Compound; Case; Method; Remark; Zn 1s XPS binding energy shift (initial-state approximation) referenced to the mean of all Zn sites in the defect-free film [eV]; Initial-state ΔBE(Zn 1s) vs. the same atom without the defect [eV]
InGaZnO4 (amorphous, low density, 5.53 g/cm³); "Zn atom (bonded to 4 O; 3.77 Å from the defect) at an O vacancy (charge +2; the missing O was bonded to 1 Ga and 3 Zn; nearest metals Ga at 2.3 Å, Zn at 2.6 Å, Zn at 3.1 Å, Zn at 3.5 Å and Ga at 3.6 Å)"; DFT-r2SCAN; "not checked against measurements; a learned potential made the glass; without the cell's charged background, about 0.2 eV higher per unit of positive charge; with the core hole its sign may differ"; -0.39; -0.16